Formula  Case  Functional  Remark  Result
CHCHCC* on Si/Ti-terminated Ti₅Si₃(0001)  -  r2SCAN+rVV10//rev-vdW-DF2  the same calculation in rev-vdW-DF2 missed its lab check; run without spin, with rev-vdW-DF2's change with spin added; the program warned about an electronic state  formation energy (against CH4(g) and H2(g)) 4.29 eV
atomic B adsorbed on Mo(321) precovered with 16.2 B per nm²  1.11 nm² cell  optB88-vdW//rev-vdW-DF2  the same calculation in rev-vdW-DF2 missed its lab check on clean surfaces; the search may have missed a lower arrangement of the layer  formation energy (against BH3(g) and H2(g)) -0.98 eV; change in adsorption energy from the clean surface (positive if weaker) 0.19 eV
fluorine interstitial (F_i) in a-In-Ga-Zn-O with In:Ga:Zn = 4:2:3  site where it relaxes to a fluoride ion in the -1 charge state, d(F–Zn) = 2.05 Å, d(F–In) = 2.19, 2.31 Å, EF = EC, μ_F = ½E(F₂)  HSE06  a learned potential made the glass; not checked against measurements; one site in one model; includes a lasting rearrangement of the glass  formation energy (charge -1) -3.87 eV
Ge interstitial near the interface between HfO₂/SiO₂ and Si₀.₇₅Ge₀.₂₅(001) strained to Si  2.3 Å into the amorphous SiO2 from interface 4, the lower (001) face of Si0.75Ge0.25 against SiO2, bonded to 3 O at charge +2, bonded to 1 H + 1 O + 1 Si at charge 0, Fermi level at the VBM of Si0.75Ge0.25, against Ge  HSE06  one site in one model; the defect moves or rebonds away from this site; not checked against measurements  formation energy (charge 0) 1.59 eV
a Ga vacancy near the interface of SiO2 on the polar faces of Al0.25Ga0.75N  5.8 Å into the Al0.25Ga0.75N from interface 1, the metal face, (0001), of Al0.25Ga0.75N against SiO2, at a site bonded to 4 N, Fermi level at the VBM of Al0.25Ga0.75N, against α-Ga  HISS  one site in one model; the defect moves or rebonds away from this site; not converged with the cell's size; a hybrid's energy for a metal is a doubtful reference; not checked against measurements  formation energy (charge +2) 5.32 eV
CHNH/NiAl(110) adsorption system (Al/Ni-terminated, 5.3 Al(CH₃)/nm² preadsorbed)  lateral cell area: 0.94 nm²  rev-vdW-DF2  this method missed its lab check on clean surfaces  formation energy (against CH4(g), NH3(g) and H2(g)) 1.53 eV; change in adsorption energy from the clean surface (positive if weaker) 0.06 eV
Si on Hf's site near the interface of monoclinic HfO2(001) on amorphous SiO2  0.4 Å into the monoclinic HfO2 from interface 2, at a site bonded to 7 O, Fermi level at the VBM of monoclinic HfO2, against Si and hcp Hf  r2SCAN  one site in one model; not checked against measurements  formation energy (charge +2) 1.98 eV; formation energy (charge 0) 2.92 eV
Ir(hfac)(CO) at Ir(100)  hfac: hexafluoroacetylacetonate  r2SCAN+rVV10//rev-vdW-DF2  the same calculation in rev-vdW-DF2 missed its lab check; a bond is so stretched that an adsorbate may be little more than its pieces  formation energy (against Ir(s), CH4(g), H2O(g), HF(g) and H2(g)) 9.70 eV
CH2CH2OH adsorbed on Ru(0001) precovered with 1.9 chd per nm²  1.59 nm² cell, chd: 1,3-cyclohexadiene  rev-vdW-DF2  this method missed its lab check on clean surfaces  formation energy (against CH4(g), H2O(g) and H2(g)) 1.44 eV
SiH3SiH2 adsorbed on Si-terminated Mo3Si(110) precovered with 7.4 Br per nm²  1.35 nm² cell  optB88-vdW//rev-vdW-DF2  the same calculation in rev-vdW-DF2 missed its lab check on clean surfaces; the layer rearranges into a higher form than its reference, and a lower one may exist; an adsorbed state may be short-lived  formation energy (against SiH4(g) and H2(g)) 0.20 eV
amorphous gallium zinc oxide (1:2 Ga:Zn) with one O replaced by F  EF at CBM, vs. ½F₂ and ½O₂, original O-site coordination: 1 Ga (1.77 Å) + 2 Zn (1.90, 1.96 Å)  HSE06  a learned potential made the glass; not checked against measurements; one site in one model  formation energy (charge +1) -0.49 eV
oxygen vacancy in amorphous indium–tin–zinc oxide (In:Sn:Zn atomic ratio 3:1:2)  average over sites, Fermi energy at the conduction band bottom, with respect to ½O₂  DD-PBE0  a learned potential made the glass; not checked against measurements  formation energy (charge +2) 2.78 eV
interstitial Cl in amorphous In-Ga-Zn oxide (In:Ga:Zn = 10:1:1)  at a site where it rests at charge -1 as a chloride ion, with Cl bonded to In at 2.64 Å, In at 2.72 Å, In at 2.94 Å, Fermi level at the conduction band minimum, against ½Cl2  DD-PBE0  a learned potential made the glass; not checked against measurements; one site in one model; includes a lasting rearrangement of the glass  formation energy (charge -1) -0.99 eV
atomic O adsorbed on Si-terminated NbSi₂(10-12) precovered with 13.7 Si per nm²  lateral cell area: 1.53 nm²  rev-vdW-DF2  this method missed its lab check on clean surfaces; the layer has a lower arrangement that the search missed  formation energy (against H2O(g) and H2(g)) -1.30 eV
interstitial H near the interface of HfO2/SiO2 on Si(110)  0.6 Å into the Si from interface 1, the upper (110) face of Si against SiO2, bonded to 1 Si at charge +1, bonded to 1 Si at charge -1, Fermi level at the VBM of Si, against H2 molecules  HISS  one site in one model; its depth differs with its charge; not checked against measurements  formation energy (charge -1) 2.47 eV
interstitial H near the interface of SiO₂ on Si₀.₇₅Ge₀.₂₅(001) strained to Si  5.4 Å into the amorphous SiO2 from interface 1, bonded to 1 O at charge +1, bonded to 1 Si at charge -1, Fermi level at the VBM of Si0.75Ge0.25, against H2 molecules  HSE06  one site in one model; its depth differs with its charge; not checked against measurements  formation energy (charge +1) 1.46 eV
CH₂CCHC(CH₂)O* on Al/Ru-terminated RuAl(110)  -  r2SCAN+rVV10//rev-vdW-DF2  the same calculation in rev-vdW-DF2 missed its lab check; the slab's lower magnetic state isn't used  formation energy (against CH4(g), H2O(g) and H2(g)) 4.97 eV
Sc(cyclo[CCHCHCHCH]) adsorbed on Al/Sc-terminated Al3Sc(111) precovered with 6.9 Sc per nm²  lateral cell area: 1.16 nm²  optB88-vdW//rev-vdW-DF2  the same calculation in rev-vdW-DF2 missed its lab check on clean surfaces  formation energy (against Sc(s), CH4(g) and H2(g)) 3.03 eV; change in adsorption energy from the clean surface (positive if weaker) -1.07 eV
N vacancy close to the Si₃N₄/GaN interface for the two polar orientations of GaN  2.2 Å deep in a-Si₃N₄ on N-face GaN (000-1), interface 2, 3 Si neighbours, Fermi level at the GaN valence-band maximum, chemical potential from the N₂ molecule  r2SCAN  one site in one model; its rebonding leaves an atom further out short of a bond; not converged with the cell's size; not checked against measurements  formation energy (charge +2) -1.11 eV
O-vacancy defect near the interface of an amorphous La₂O₃ film on amorphous HfO₂  5.8 Å deep in amorphous La₂O₃ measured from interface 2, site bonded to 4 La atoms, Fermi level at its own VBM, O₂ molecules as reservoir  HISS  one site in one model; includes a wider rearrangement of the stack; not converged with the cell's size; a lower structure may be missing; not checked against measurements  formation energy (charge +2) -1.62 eV
V_O containing one H in amorphous Ga_1Sn_2Zn_4O_x  site-averaged, EF at the CBM, relative to ½O₂ and ½H₂  HSE06 (relaxed in HSE06)  a learned potential made the glass; not checked against measurements  formation energy (charge +1) 3.24 eV
silicon monovacancy near the interface of HfO₂ with the (001) face of silicon  3.0 Å into the Si from interface 2, the lower (001) face of Si against HfO2, at a site bonded to 4 Si, Fermi level at the VBM of Si, against Si  HSE06  one site in one model; not checked against measurements  formation energy (charge -1) 4.44 eV; formation energy (charge -2) 5.70 eV
O vacancy close to the Ge(001)/HfO₂ interface  0.4 Å into the amorphous HfO2 from interface 1, the upper (001) face of Ge against HfO2, at a site bonded to 2 Ge + 1 Hf, Fermi level at the VBM of Ge, against O2 molecules  HSE06  one site in one model; includes a wider rearrangement of the stack; the carrier is trapped on other atoms nearby; not checked against measurements  formation energy (charge +1) 3.27 eV
O vacancy near the interface of m-ZrO₂(001) on a-SiO₂  1.8 Å into the monoclinic ZrO2 from interface 2, at a site bonded to 3 Zr, Fermi level at the VBM of monoclinic ZrO2, against O2 molecules  HISS  one site in one model; not converged with the cell's size; not checked against measurements  formation energy (charge +2) -2.75 eV